DFT results

WC run on LuPd2 (space group I4/mmm), on the lattice of LuAg2 finished: DOS near EF (about ±0.2 eV) = 0.603 states/eV per atom
r2SCAN run on Ni₃CoAl₆ (space group No. 156) finished: DOS near EF (about ±0.2 eV) = 0.368 states/eV per atom
PBEsol run on SnSi2Ge3 (space group P3m1) (remark: doubtful) finished: DOS near EF (about ±0.2 eV) = 0.062 states/eV per atom
PBEsol run on PdPt₄Ni₃ (space group No. 99) finished: DOS near EF (about ±0.2 eV) = 1.500 states/eV per atom, electron spin polarization in an energy window around EF = -40.65 %, maximum local spin moment = 0.785 μB
PBEsol run on monoclinic BaBiO3 (space group C2/m), +2% biaxial strain in the (100) plane finished: DOS near EF (about ±0.2 eV) = 0.038 states/eV per atom
PBE run on RuCoSnAl (space group No. 99), -1% biaxial strain parallel to (001) finished: DOS near EF (about ±0.2 eV) = 0.384 states/eV per atom, electron spin polarization in an energy window around EF = 9.60 %, maximum local spin moment = 0.476 μB, strain-induced change in total energy = 2.870 meV atom⁻¹, avg. in-plane stress (+ = tension) = -3.106 GPa
PBEsol run on ZrMoN₂ (space group No. 187), +0.75% biaxial strain parallel to (0001) finished: DOS near EF (about ±0.2 eV) = 0.280 states/eV per atom, strain-induced change in total energy = 1.908 meV atom⁻¹, avg. in-plane stress (+ = tension) = 4.304 GPa
PBEsol run on B₃SbP₄ (space group No. 115), in the B₃AlP₄ lattice finished: DOS near EF (about ±0.2 eV) = 0.386 states/eV per atom
revPBE run on Mn4FeNiB4 (space group C2/m), on the lattice of W4FeNiB4 finished: DOS near EF (about ±0.2 eV) = 0.590 states/eV per atom, electron spin polarization in an energy window around EF = -15.70 %, maximum local spin moment = 2.909 μB
PBEsol run on CsHgSe (space group No. 63), in the CsAuSe lattice finished: DOS near EF (about ±0.2 eV) = 0.922 states/eV per atom
LDA run on PtCo₃Ti₂Si₂ (space group No. 6) finished: DOS near EF (about ±0.2 eV) = 0.781 states/eV per atom
r2SCAN run on Cu₂NF (space group No. 115), -2.4% biaxial strain parallel to (001) finished: DOS near EF (about ±0.2 eV) = 0.318 states/eV per atom, average electron speed at the Fermi level = 3.548 10⁵ m/s
r2SCAN run on SRO (SrRuO₃) (space group No. 140), uniaxially strained by +1.2% along [100] finished: DOS near EF (about ±0.2 eV) = 0.252 states/eV per atom, electron spin polarization in an energy window around EF = -86.17 %, maximum local spin moment = 1.431 μB, strain-induced change in total energy = 1.049 meV atom⁻¹, uniaxial stress (tension positive) = 2.387 GPa; vs expt.: unstrained SrRuO3 (perovskite, Pnma): ordered moment = 1.4 μB (for Ru, neutron diffraction)
PBE run on HfNi₂Si₂ (space group No. 139) finished: DOS near EF (about ±0.2 eV) = 0.524 states/eV per atom, direction-averaged ωp = 5.295 eV, basal-plane Drude plasma energy ħω_p = 4.639 eV, intraband plasma frequency ωp (E ∥ c) = 6.408 eV, mean ρ0 × λ over crystal directions = 9.901 10⁻¹⁶ Ω m², resistivity–mean free path product in the basal plane = 11.92 10⁻¹⁶ Ω m²
RPBE run on WAg (space group No. 65) finished: DOS near EF (about ±0.2 eV) = 0.696 states/eV per atom, average electron speed at the Fermi level = 5.613 10⁵ m/s
r2SCAN run on Ge₉Sn (space group No. 44) (remark: doubtful) finished: DOS near EF (about ±0.2 eV) = 0.008 states/eV per atom
PBE run on Hf₃VCN₃ (space group No. 107), +1% biaxial strain parallel to (001) (remark: doubtful) finished: DOS near EF (about ±0.2 eV) = 0.466 states/eV per atom, strain-induced change in total energy = 4.161 meV atom⁻¹, avg. in-plane stress (+ = tension) = 5.773 GPa
LDA run on Mn₂ZnS₃ (space group No. 71), uniaxially strained by +3% along [001] (remark: not the ground state) finished: DOS near EF (about ±0.2 eV) = 0.562 states/eV per atom, electron spin polarization in an energy window around EF = -21.65 %, maximum local spin moment = 3.850 μB
PBEsol run on GeIn₂S₂Te₂ (space group No. 44) finished: DOS near EF (about ±0.2 eV) = 0.289 states/eV per atom
PBEsol run on InAlAs2 (space group P4/mmm) finished: DOS near EF (about ±0.2 eV) = 0.504 states/eV per atom, average electron speed at the Fermi level = 6.772 10⁵ m/s
PBE run on In₄NAs₃ (space group No. 160), -2.4% biaxial strain parallel to (101̄0) finished: DOS near EF (about ±0.2 eV) = 0.076 states/eV per atom
r2SCAN run on GeTiN2 (space group R-3m), at 15 GPa (remark: doubtful) finished: DOS near EF (about ±0.2 eV) = 0.190 states/eV per atom
r2SCAN run on Ni6TlAlN2 (space group P4/mmm), +1.5% biaxial strain in the (001) plane finished: DOS near EF (about ±0.2 eV) = 0.464 states/eV per atom, strain-induced change in total energy = 4.606 meV atom⁻¹, avg. in-plane stress (+ = tension) = 4.405 GPa
revPBE run on AuZn₂ (space group No. 139), uniaxially strained by +0.75% along [110] finished: DOS near EF (about ±0.2 eV) = 0.261 states/eV per atom, average electron speed at the Fermi level = 12.00 10⁵ m/s
r²SCAN+D3(BJ) run on Li₂Be₂CTe (space group No. 99) finished: DOS near EF (about ±0.2 eV) = 0.163 states/eV per atom
rev-vdW-DF2 run on ferrous chloride (FeCl₂) (space group No. 166), +1.5% biaxial strain parallel to (0001) finished: DOS near EF (about ±0.2 eV) = 0.873 states/eV per atom, average electron speed at the Fermi level = 1.380 10⁵ m/s, electron spin polarization in an energy window around EF = -100 %, maximum local spin moment = 3.506 μB, strain-induced change in total energy = 2.187 meV atom⁻¹, avg. in-plane stress (+ = tension) = 1.260 GPa; vs expt.: unstrained FeCl2 (hexagonal, R-3m): ordered moment = 4.4 μB (for Fe, neutron diffraction)
PBEsol run on B2 MgAg (space group No. 221) finished: DOS near EF (about ±0.2 eV) = 0.285 states/eV per atom, average electron speed at the Fermi level = 12.87 10⁵ m/s, melting temperature Tm = 1098 K; vs expt.: melting point = 840 °C (body-centred cubic)
r2SCAN run on TiWSi (space group No. 156) finished: DOS near EF (about ±0.2 eV) = 0.471 states/eV per atom, average electron speed at the Fermi level = 2.382 10⁵ m/s
PBE run on GaAlSb₂ (space group No. 8), +1% biaxial strain parallel to (001) finished: DOS near EF (about ±0.2 eV) = 0.407 states/eV per atom, strain-induced change in total energy = 1.255 meV atom⁻¹, avg. in-plane stress (+ = tension) = 0.802 GPa
PBEsol run on Co2PtRh (space group Cmmm) finished: DOS near EF (about ±0.2 eV) = 1.304 states/eV per atom, average electron speed at the Fermi level = 3.117 10⁵ m/s, electron spin polarization in an energy window around EF = -48.80 %, maximum local spin moment = 1.980 μB
r²SCAN+D3(BJ)+SOC run on Zr₃S₂Se₄ (space group No. 164), in the Pt₃S₂Se₄ lattice finished: DOS near EF (about ±0.2 eV) = 0.124 states/eV per atom
PBEsol run on Co₂HfSi₂ (space group No. 139), -1.6% biaxial strain parallel to (001) finished: DOS near EF (about ±0.2 eV) = 0.441 states/eV per atom, strain-induced change in total energy = 8.193 meV atom⁻¹, avg. in-plane stress (+ = tension) = -6.393 GPa